First-principles data

| Crystal | Symmetry | Case | Theory | Remark | Result | experimental value |
|---|---|---|---|---|---|---|
| Ca_i in a-C:H with 36 at.% H | - | defect charge +2, energetically preferred site of each cell, arithmetic mean over cells | r²SCAN | this method missed its lab check; the glass is a bond-switching model | nearest-neighbor distance of Ca 2.14 Å | - |
| α-cristobalite SiO2(101) with 4.9 single silanols per nm² | - | reaction O-HfCl3* + H2O2 → O-HfCl2(OOH)* + HCl (co-reactant's ligand exchange; following O-H* + HfCl4 → O-HfCl3* + HCl; the grafted Hf is bonded to one O and one OH of the surface), 1.63 nm² cell | r2SCAN+rVV10 | - | d(Hf-O) of the new bond, product 2.02 Å; d(H-O) of the new bond, product 0.97 Å | - |
| gas-phase dissociation BMe(OtBu) → BMe + OtBu | - | - | B2GP-PLYP-D3(BJ)//ωB97X-D3(BJ) | not checked against measurements | bond strength (BDE, 0 K) 4.86 eV | - |
| second transition state in the aqueous cleavage of the Si-Si bond of SiH2(OH)-Si(GeH3)3 (a cluster model of SiGe) by F⁻ | - | 3 further explicit waters, etchant at 1 mol/L, associative path; at this point: Si-Si breaks | B3LYP-D4/C-PCM | - | Si(central)–Si(leaving) bond length 3.160 Å; imag. freq. (abs. value) 31 cm-1 | - |
| S on N's site in free-standing monolayer h-BN | - | - | HSE | depends on the cell's size; a lower bound, as the guest's own compounds aren't counted; not checked against measurements | neutral-state formation energy at B-rich chemical potentials, with alpha-phase sulfur as the S source 2.26 eV; neutral-state formation energy at N-rich chemical potentials, with alpha-phase sulfur as the S source 4.93 eV | - |
| clean AlN(10-10) | - | C atom (bonded to H, N and C; one of 2 alike) of intact adsorbed pyridine, surface coverage 1.08 nm⁻² | HSE06 ΔSCF on r2SCAN+rVV10 geometries | its lab check passed, but had no case like this; less sure, as electrons probably drifted into a level that the hole pulls down | BE(C 1s) relative to E$_{vac}$ of the surface prior to adsorption (single-line experimental calibration) 291.36 eV | - |
| reaction Si$_{2}$H$_{5}$Cl(g) + e⁻ → SiH$_{3}$SiHCl⁺(g) + H(g) + 2e⁻ | - | parent molecule: chlorodisilane | B2GP-PLYP-D3(BJ)//ωB97X-D3(BJ) | not checked against measurements | E$_{th}$ (thermochemical, 0 K) 10.99 eV | - |
| Ru$_{2}$Si | Pnma, No. 62 | exchange of a host Ru atom with a neighboring Ru vacancy, Ru(4c) → Ru(4c), d = 2.75 Å, jump vector (-0.35, 0, 0.28) in units of a, b, c, nearest neighbor Si at 2.45 Å from the initial site and 2.44 Å from the final site | r²SCAN | not checked against measurements; may depend on the cell's size | migration barrier 1.60 eV; migration energy of the reverse jump, E$_{m}$,rev 1.41 eV | - |
| gas-phase dissociation Zn(NMe2) → Zn + NMe2 | - | - | ωB97M-V//ωB97X-D3(BJ) | not checked against measurements | bond strength (BDE, 0 K) 0.32 eV | - |
| initially clean Ru(0001) after adsorption of 5.3 H atoms per nm² | - | 0.76 nm^2 surface supercell | r2SCAN+rVV10 | from a provisional projection | average H-Ru ICOHP for added H at an fcc hollow site bonded to 3 Ru -1.60 eV; mean ICOBI bond order of the H–Ru bonds of an fcc-site H adatom bonded to 3 Ru 0.23 | - |
| wurtzite AlN with Mg on 16.7% of the cation sites and Hf on 16.7% of the cation sites | - | (0001) film at -1% biaxial strain, one quasi-random Al32Mg8Hf8N48 cell, single domain | r2SCAN+rVV10 | not checked against measurements | C11 323 GPa; C12 148 GPa; C13 123 GPa; C33 258 GPa; C44 94 GPa | - |
| the gas-phase reaction TaHCl4 → TaHCl3 + Cl | - | - | a collision-limit estimate on CCSD(T)//PBE0-D3(BJ) | not checked against measurements | log10 of an upper bound on the high-pressure rate constant in s⁻¹ at 200 °C -24.5; log10 of an upper bound on the high-pressure rate constant in s⁻¹ at 300 °C -17.2; log10 of an upper bound on the high-pressure rate constant in s⁻¹ at 400 °C -12.0 | - |
| Mo substituting for Sc at the Σ5 (310)[001] symmetric tilt grain boundary in L12 Al3Sc | - | substituting for Sc 3.7 Å from the boundary plane, one solute atom per 1.06 nm² | r²SCAN | not checked against measurements | E$_{seg}$ vs. substitutional solute in bulk Al$_{3}$Sc (E$_{seg}$ < 0: segregation favored) -0.73 eV | - |
| clean copper (111) surface | - | reaction HfCp(NMe2)3 → Hf(C5H5)(NMe2)2* + NMe2* (HfCp(NMe2)3 = (cyclopentadienyl)tris(dimethylamido)hafnium) at a full inhibitor layer of methanesulfonic acid (bound by MeSO3H → CH3SO3* + ½ H2; 5.4 per nm²), simulation cell cross-section 1.48 nm² | rev-vdW-DF2//r2SCAN+rVV10 | not checked against measurements; a lower path may exist; a surface atom is drawn up, over an unknown barrier; an inhibitor lifts off the surface, over an unknown barrier; an unconfirmed saddle; includes a rearrangement of the surface; the inhibitors move aside, over an unknown barrier; the reference layer relaxed to a lower form | apparent activation energy relative to the separated reactants 0.90 eV; E$_{a}$ from the adsorbed state 1.53 eV; E$_{TS}$(inhibited) − E$_{TS}$(uninhibited), each at its best site 1.10 eV | - |
| non-crystalline In–Ga–Zn oxide with [In]:[Ga]:[Zn] = 4:2:3 | - | Ga atom (bonded to 4 O; 2.12 Å from the defect) at an O vacancy (charge +2; the missing O was bonded to 1 Ga and 2 Zn; nearest metals Zn at 2.0 Å, Ga at 2.1 Å, Zn at 2.3 Å, In at 3.5 Å and Ga at 3.6 Å) | HSE06 on r2SCAN geometries | such values missed their lab check; a learned potential made the glass | quadrupole interaction constant C_Q of the ⁷¹Ga nucleus -18.8 MHz | - |
| gaseous Ga(NEt2) | - | name: (diethylamido)gallium | binary-encounter-Bethe (BEB) theory on Hartree-Fock orbitals with an ωB97M-V threshold | not checked against measurements | Maxwell-averaged electron ionisation rate coefficient ⟨σv⟩ at T$_{e}$ = 2 eV 8.7e-16 m³/s; Maxwell-averaged electron ionisation rate coefficient ⟨σv⟩ at T$_{e}$ = 3 eV 5.1e-15 m³/s; Maxwell-averaged electron ionisation rate coefficient ⟨σv⟩ at T$_{e}$ = 5 eV 2.6e-14 m³/s; Maxwell-averaged electron ionisation rate coefficient ⟨σv⟩ at T$_{e}$ = 10 eV 1.2e-13 m³/s | - |
| amorphous InGaZnO4 | - | O atom (bonded to 1 In, 1 Ga and 2 Zn; 2.68 Å from the defect) at interstitial H (charge +1; as a hydroxyl; nearest metals Ga at 2.3 Å, Zn at 2.6 Å, In at 2.8 Å, In at 2.9 Å and In at 3.0 Å) | r²SCAN | such values missed their lab check; a learned potential made the glass; includes a lasting rearrangement of the glass | C_Q(¹⁷O) 3.37 MHz; EFG asymmetry parameter η 0.37 | - |
| cyclo[CH(SiCl$_{2}$)CHCHCHCH] adsorbed on the Si-terminated (011) surface of MnP-type RhSi (b < a < c) | - | - | rev-vdW-DF2 | - | q$_{ads}$ (Bader) -1.07 e; ΔΦ upon adsorption (1 adsorbate per 1.58 nm²) -0.17 eV; harmonic ν$_{max}$ of the adsorbate 3097 cm-1 | - |
| wurtzite GaN | P63mc | Cd on Ga's site, charge -1, no free-carrier scattering, averaged over directions | PBEsol (partly with r2SCAN force constants) + T-matrix and Boltzmann transport | the same calculation in r2SCAN missed its lab check on dopants that give free carriers; the defect's scattering is probably a little low | 300 K lattice thermal conductivity at a defect density of 1E17 cm-3 224 W m-1 K-1; phononic thermal conductivity at 300 K with 1 × 10¹⁸ defects per cubic centimeter 220 W m-1 K-1; κ$_{ph}$ (T = 300 K, n$_{def}$ = 1 × 10¹⁹ cm⁻³) 194 W m-1 K-1; phonon thermal conductivity at 300 K and a defect density of 1 × 10²⁰ cm⁻³ 118 W m-1 K-1; κ$_{L}$ at 300 K with 1 × 10²¹ defects/cm³ 47.0 W m-1 K-1 | - |
| the reaction MoF5* + BH2* → MoF4* + BH2F* on Mo(110) precovered with 23.2 B per nm² | - | 1.12 nm² cell | r2SCAN+rVV10//rev-vdW-DF2 | the same calculation in rev-vdW-DF2 missed its lab check on clean surfaces' barriers; an adsorbed state may be short-lived; a ligand has nearly left the adsorbed molecule; a bond is so stretched that an adsorbate may be little more than its pieces; the barrier may be too low, as DFT didn't follow the whole path; only an estimate, as no saddle converged; further bonds break past the saddle | reverse activation energy relative to the separately adsorbed products 2.01 eV | - |
| AlCl3 adsorption on fluorinated bixbyite In2O3(111), bridging F coverage 3.4 nm⁻² | - | coverage 0.56 per nm², intact | ωB97M-V//r2SCAN+rVV10 | not checked against measurements; a bond of the surface opens | adsorption energy relative to ½ Al$_{2}$Cl$_{6}$ -2.15 eV | - |
| TaSi$_{2}$ | P6$_{2}$22, No. 180 | - | r2SCAN+rVV10 on rescaled r2SCAN geometries | - | ΔE$_{f}$ -0.48 eV/atom | formation enthalpy = -28.5 kcal/mol (hexagonal, 298 K) |
| initially clean Al(111) after adsorption of 4.8 H atoms per nm² | - | 0.83 nm^2 surface supercell | r2SCAN+rVV10 | a rebuilt layer, which a real surface needn't reach | initial-state mean Bader charge of the surface aluminum atoms that go on to bond 1 added H 0.01 e; final-state mean Bader charge of surface aluminum bonded to 1 added H 0.53 e; average backbond length to Al before the modification for surface Al bound to 1 of the added H (intact backbonds only) 2.834 Å; mean Al–Al back-bond length after modification, intact back bonds of surface Al bonded to 1 added H 2.856 Å | - |
| TiN | Fm-3m, No. 225 | type-B close-packed step edge with a triangular microfacet on the N-terminated (111) face, (331) vicinal model, 6.0 Å terrace width, non-reconstructed one-layer step, energetically preferred edge termination in PBEsol halfway between the chemical potential limits, 3-coordinate N as its lowest-coordinated atom, nitrogen deficiency of 0.67 atoms per edge repeat referenced to crystal and terraces | GGA-PBEsol | the same calculation in r2SCAN+rVV10 missed its lab check; the unreconstructed terrace may be unstable against steps | step formation energy per period at chemical potentials midway between the elemental limits -441 meV; step formation energy β per unit length (chemical potentials halfway between the elemental limits) -148.2 meV/Å; step energy per repeat unit under Ti-rich conditions (Δμ_Ti = 0 relative to elemental Ti) -1737 meV; step energy per repeat unit under N-rich conditions (Δμ_N = 0 relative to elemental N) 854 meV | - |